- Zr2B [C2/m]: r²SCAN DOS near EF (about ±0.4 eV) 0.682 states/eV per atom, Voigt–Reuss–Hill shear modulus 75.53 GPa, isotropic Young's modulus in the Voigt–Reuss–Hill (VRH) scheme 189.2 GPa, Poisson's ratio (Hill) 0.253, longitudinal wave velocity of the polycrystalline aggregate 6.013 km/s, S-wave velocity of the polycrystalline material 3.459 km/s
- As3Sc8Se4 [C2/m], substitutional sulfur impurity at the selenium site (site 1 of 3), dopant: S, 25%: MVS DOS near EF (about ±0.4 eV) 0.450 states/eV per atom
- W4STe7 [P3m1], I substituting for Te (site 1 of 7), 1 in 28: rVV10 (remark: doubtful) substitution energy 0.49 eV
- Ga3Al2N3P2 [R3m]: PBEsol DOS near EF (about ±0.2 eV) 0.086 states/eV per atom
- K2NiF4-type Ba2O4Zr, substitutional silver impurity at the zirconium site, substituted fraction x = 1/5: MS-PBEl (remark: doubtful: it includes the strain energy of another functional's geometry) substitution energy 11.21 eV
- ordered Ti2CGe0.5Sn0.5(11-20) surface [P-6m2], thickness t = 7.8 Å: HSE06 (remark: doubtful: it includes the strain energy of another functional's geometry) E_surf 2.29 J/m^2
- H6IrK2Rb [Fm-3m], substitutional strontium impurity at the rubidium site, substituted fraction x = 1/4: r²SCAN (remark: doubtful) total spin moment per cell 0.406 μB, maximum local spin moment 0.051 μB
- A15 Ta3Au [Pm-3n], Mn substituting for Au, 1 in 8: BEEF-vdW (remark: doubtful: it includes the strain energy of another functional's geometry) substitution energy -0.74 eV
- Cd3Se4Sn(100) surface [I-42m], thickness t = 9.4 Å: r2SCAN+D3(BJ) VBM depth below vacuum 5.39 eV
- Ag3Zn4Al2 [C2/m], neutral Ag vacancy (next to 2 Ag, 3 Al and 7 Zn), 36-atom cell: LDA DOS near EF (about ±0.4 eV) 0.319 states/eV per atom
- Al8C8SiV15 [P3m1]: LAK DOS near EF (about ±0.4 eV) 0.513 states/eV per atom
- MgSeO3 [Pnma], (100) surface, 5.9 Å film: PBEsol VBM depth below vacuum 6.73 eV
- Al8Co3Cu2(110) surface [Cmmm], thickness t = 13.1 Å: v2-sregTM calculated E_gap 0.00 eV
- ordered Na0.25Li0.75O [C2/m]: PBEsol average volume per atom 9.5 Å3/atom
- Mg2WRh3 [P4/mmm], Au substituting for Rh (next to 8 Mg and 4 Rh), 1 in 12: PET-OMAD-S (machine-learned potential) substitution energy -0.62 eV
- La6P2Se3Sn [P-1], substitutional sulfur impurity at the selenium site (site 1 of 2), substituted fraction x = 1/9: HSE06 DOS near EF (about ±0.4 eV) 0.297 states/eV per atom